First-principles data

We ran MS2 on Cu2FCl in P4/mmm, #123 (remark: doubtful: it includes the strain energy of another functional's geometry) and found that its formation energy is -0.34 eV per atom.
We ran DFT-r2SCAN on D023-Ga3Zr and found that its formation energy is -0.52 eV per atom.
When ZrAl2SrO6 in P4/mmm, #123 is calculated with DFT-PBEsol, the formation energy is -3.04 eV per atom.
When HgPb2SeTe2 in I4mm, #107 is calculated with r2SCAN+rVV10 (remark: doubtful: it includes the strain energy of another functional's geometry), the formation energy is -0.36 eV per atom.
When AuHf2 in I4/mmm, #139 is calculated with DFT-PBE (remark: doubtful: it includes the strain energy of another functional's geometry), the formation energy is -0.43 eV per atom.
When GaCuO2 in Cmc2_1, #36 is calculated with DFT-PBE (remark: doubtful: it includes the strain energy of another functional's geometry), the formation energy is -1.02 eV per atom.
We ran DFT-r2SCAN on In3GaO6 in R3 (remark: doubtful: it includes the strain energy of another functional's geometry) and found that its formation energy is -1.90 eV per atom.
When TiSi3O8 in C2, #5 is calculated with SevenNet-l3i5 (machine-learned potential), the formation energy is -2.84 eV per atom.